Computed values

chlorine-passivated (2×1) reconstruction of the germanium (001) surface, outside the reaction site, reaction PH3(g) → PH2* + H* (dissociative adsorption) at the two atoms of one dimer (bare Ge and bare Ge), 2.56 nm² simulation cell
functional: RPBE//r²SCAN+rVV10
remark: r2SCAN+rVV10 missed its lab check on barriers
activation energy from the adsorbed state: 1.14 eV
transition-state energy relative to the separated reactants: 0.35 eV
activation energy of the reverse reaction: 1.24 eV

clean Mo(110) surface, reaction Mo(PhEt)2 → Mo(PhEt)* + PhEt* (Mo(PhEt)2 = bis(ethylbenzene)molybdenum) at a full inhibitor layer of pyridine (bound by pyridine → C5H4N* + ½ H2; 4.6 per nm²), less one molecule per cell,, 1.54 nm² periodic slab model
functional: optB88-vdW//r²SCAN+rVV10
remark: not checked against measurements; from a constrained structure, not a true saddle
activation barrier from the adsorbed state: 5.48 eV

clean (0001) face of α-phase Al₂O₃, etch step PF3(g) → F (on 1 Al) + PF2 (on 1 Al and 1 O) (PF3 breaking its P-F bond), lateral cell size: 1.37 nm²
functional: RPBE//r²SCAN+rVV10
remark: not checked against measurements
activation energy from the adsorbed state: 0.42 eV
transition-state energy relative to the separated reactants: 0.34 eV
reverse barrier height: 1.59 eV

amorphous SiO2 with 4.1 Si-CH3 per nm², reaction Mo(CO)6 → Mo(CO)5* + CO, 1.45 nm² cell
functional: optB88-vdW//r²SCAN+rVV10
remark: r2SCAN+rVV10 missed its lab check on barriers; may include the release of crowding strain; one patch of a glass that a learned potential made; the slab may have a lower form
activation barrier from the adsorbed state: 1.30 eV
transition-state energy relative to the separated reactants: 0.59 eV

NH₂/OH/NH-terminated amorphous Si₂N₂O (1.7, 3.4 and 3.4 groups/nm², respectively), reaction N-H* + GeCl4 → N-GeCl3* + HCl, 1.18 nm² periodic slab model
functional: r²SCAN+rVV10
remark: this method missed its lab check on barriers; includes a surface proton's move; its edge-sharing tetrahedra may be unusually reactive; one patch of a glass that a learned potential made; the slab has a lower form
activation barrier from the adsorbed state: 0.71 eV

bare Ru(0001), reaction BuPO3H2 → O2P(OH)Bu* + H* (by O-H scission; BuPO3H2 = butylphosphonic acid), 1.01 nm² cell
functional: optB88-vdW//r²SCAN+rVV10
remark: r2SCAN+rVV10 missed its lab check on barriers
activation barrier from the adsorbed state: 0.35 eV
transition-state energy relative to the separated reactants: -1.22 eV

otherwise hydrogen-covered 4H-SiC(0001), reaction C2H5* → H* + C2H4(g) (β-hydride elimination; the group's β H atom goes to the Si atom that bore the alkyl) at two neighbouring top atoms (Si-C2H5 and Si-H), 0.98 nm² simulation cell
functional: HSE06-D3(BJ)//r²SCAN+rVV10
remark: not checked against measurements
energy barrier: 3.80 eV
reverse activation energy from the adsorbed products: 2.39 eV

otherwise H-passivated Si(110) surface, reaction Si2H6(g) → SiH3* + SiH3* (dissociative adsorption; SiH3 goes to the Ge atom and SiH3 to the Si atom) at two bonded surface atoms (bare Si and bare Ge), 1.25 nm² simulation cell
functional: RPBE//r²SCAN+rVV10
remark: r2SCAN+rVV10 missed its lab check on barriers
activation energy from the adsorbed state: 0.62 eV
transition-state energy relative to the separated reactants: 0.85 eV
activation energy of the reverse reaction: 1.98 eV
overall kinetic barrier (largest cumulative energy climb between any state and a later one): 0.85 eV

β-Si3N4(0001) with 6.0 OH and 6.0 NH per nm², carrying the product of Ru(dmbd)(CO)3 → Ru(dmbd)(CO)2* + CO, reaction Ru(dmbd)(CO)2* + H2 → Ru(dmbd)(CO)(H2)* + CO, 1.50 nm² cell
functional: r²SCAN+rVV10
remark: not checked against measurements; the adsorbed and transition states count from slightly different forms of the surface; the reference surface relaxed to a lower form; the slab has a lower form
activation barrier from the adsorbed state: 1.65 eV

TiN(111), with a full layer of O in the places of the next N, and H on one O in three, reaction O-H* + HfCl4 → O-HfCl3* + HCl, 0.93 nm² cell
functional: r²SCAN+rVV10
remark: this method missed its lab check on barriers; a higher saddle may lie on the way; includes a surface proton's move; other bonds change too
activation barrier from the adsorbed state: 0.27 eV

Si(100)(2×1) with two F atoms per dimer (one on each Si), etch step (*Si)2(*SiF)SiF + HF(g) → (*Si)(*SiF)SiF2 + *SiH (HF breaking the Si-Si back bond; doped with As; As in place of a subsurface Si, two bonds from the site), lateral cell size: 1.18 nm²
functional: RPBE//r²SCAN+rVV10
remark: r2SCAN+rVV10 missed its lab check on barriers; a state is metallic, and so sensitive to the k-mesh; for very heavy doping, and the dopant's effect is uncertain by about 0.1 eV
activation energy from the adsorbed state: 1.58 eV
transition-state energy relative to the separated reactants: 1.56 eV
reverse barrier height: 1.77 eV

hydroxylated rutile SnO2(110), with 4.7 terminal OH and 4.7 bridging OH per nm², reaction O-H* + SiMe3(NMe2) → O-SiMe3* + HNMe2 (SiMe3(NMe2) = (dimethylamino)trimethylsilane), 1.29 nm² periodic slab model
functional: HSE06-D3(BJ)//r²SCAN+rVV10
remark: r2SCAN+rVV10 missed its lab check on barriers; a lower path may exist; a lower, reacted state exists; sensitive to the slab's thickness
activation barrier from the adsorbed state: 0.73 eV

OH-covered wurtzite ZnO(0001) with 5.6 bridging OH groups per nm², reaction O-ZnEt* + OH → O-Zn(OH)* + Et (ligand's substitution by a radical; following O-H* + ZnEt2 → O-ZnEt* + C2H6; the grafted Zn is bonded to one O and one OH of the surface), 1.08 nm² simulation cell
functional: rev-vdW-DF2//r²SCAN+rVV10
remark: not checked against measurements; no saddle was found; the polar slab has an unscreened field; the surface has already gained unpaired spins
activation energy from the adsorbed state: 0.74 eV

amorphous HfO₂ surface with an OH density of 6.7 nm⁻², reaction C6H13S* + H* → HexSH at a full inhibitor layer of hexanethiol (bound by HexSH + OH* → C6H13S* + H2O; 4.2 per nm²), 1.19 nm² periodic slab model
functional: r²SCAN+rVV10
remark: this method missed its lab check on layers' densities and losses; one patch of a glass that a learned potential made
energy barrier: 0.42 eV
ΔE_rxn to the adsorbed products: 0.20 eV
ΔE_rxn to the separated products: 1.34 eV
desorption energy E_des of the gas-phase product: 1.14 eV

monolayer WS2, etch step ClF3(g) → ClF2 (near the surface, with no covalent bond to it) + F (on 1 S), where the ClF2 is held as an anion (ClF3 breaking its Cl-F bond), 1.39 nm² cell
functional: r²SCAN+rVV10
remark: not checked against measurements
activation energy from the adsorbed state: 0.38 eV
transition-state energy relative to the separated reactants: 0.01 eV
reverse barrier height: 0.32 eV
Ea,overall (largest value of later-state energy minus earlier-state energy): 0.38 eV

bare W(110), reaction Mo(C6H6)2 → C12H11Mo* + H* (by C-H scission) at a full inhibitor layer of butanethiol (bound by BuSH → C4H9* + S* + ½ H2; 2.7 per nm²), 1.48 nm² cell
functional: r²SCAN+rVV10
remark: not checked against measurements; from a constrained structure, not a true saddle; the inhibitors move aside, over an unknown barrier; the top may be a constrained point on the way into the layer; the true top may be higher
activation barrier from the adsorbed state: 2.26 eV

clean As-terminated Ge(001)-(2×1), reaction 2 As (top layer) → As2(g) + a dimer vacancy (desorption of a group V dimer) at the two atoms of one dimer (bare As and bare As), 2.56 nm² simulation cell
functional: rev-vdW-DF2//r²SCAN+rVV10
remark: not checked against measurements; for the first to leave a perfect terrace; no saddle was found
energy barrier: 4.61 eV

bare Cu(111), reaction SiMe3(NMe2) → C5H14NSi* + H* (by C-H scission; SiMe3(NMe2) = (dimethylamino)trimethylsilane), 0.88 nm² cell
functional: optB88-vdW//r²SCAN+rVV10
remark: r2SCAN+rVV10 missed its lab check on barriers
activation barrier from the adsorbed state: 0.94 eV
transition-state energy relative to the separated reactants: 0.13 eV

clean m-ZrO₂(001), etch step *Zr + *OH + HF(g) → *Zr-F + H2O(g) (HF turning OH into H2O; once the site has reacted with 1 HF), in-plane supercell area: 1.07 nm2
functional: HSE06-D3(BJ)//r²SCAN+rVV10
remark: not checked against measurements; a barrierless path may exist; a lower path may exist; the surface is metastable, as it has a lower form
activation energy from the adsorbed state: 0.64 eV
transition-state energy relative to the separated reactants: -0.12 eV
reverse activation energy from the adsorbed products: 0.71 eV

amorphous Ta₂O₅ surface with an OH density of 4.7 nm⁻², reaction O-H* + Si(nPr)(OMe)3 → O-Si(nPr)(OMe)2* + MeOH (Si(nPr)(OMe)3 = trimethoxy(propyl)silane), 1.27 nm² periodic slab model
functional: ωB97M-V//r²SCAN+rVV10
remark: r2SCAN+rVV10 missed its lab check on barriers; one patch of a glass that a learned potential made; the saddle may be that of another motion; the slab has a lower form
activation barrier from the adsorbed state: 1.33 eV
transition-state energy relative to the separated reactants: -0.41 eV

GaN(0001), with three F for every four top Ga atoms, etch step *GaF + HF(g) → *GaF-F + H (on 1 N) (HF splitting its H-F bond), at a site where one N atom starts bonded to Ga at 1.95, Ga at 1.95, Ga at 1.95, Ga at 1.97 Å, 1.05 nm² cell
functional: r²SCAN+rVV10
remark: not checked against measurements; a higher saddle may lie on the way; a lower path may exist; the polar slab has an unscreened field; the saddle covers only a later part of the step
activation energy from the adsorbed state: 1.35 eV
transition-state energy relative to the separated reactants: 0.04 eV

ZrF₄(100) in the β phase, ligand transfer F* + Al(CH3)3 → CH3* + AlF(CH3)2, which hands CH3 to a top Zr atom (originally bonded to 6 F), in-plane supercell area: 1.54 nm2
functional: RPBE//r²SCAN+rVV10
remark: r2SCAN+rVV10 missed its lab check on barriers; a higher saddle may lie on the way; a lower path may exist
activation energy from the adsorbed state: 0.22 eV
transition-state energy relative to the separated reactants: 0.15 eV
reverse activation energy from the adsorbed products: 0.37 eV
highest overall barrier between any state and a later state, with the desorption step counted: 0.67 eV

clean GaAs (110) facet, reaction Si (adatom) + Ga (top layer) → Si (top layer) + Ga (adatom) (an adatom's exchange into the top layer), 1.35 nm² simulation cell
functional: r²SCAN+rVV10
remark: not checked against measurements
energy barrier: 0.86 eV
activation energy of the reverse reaction: 1.53 eV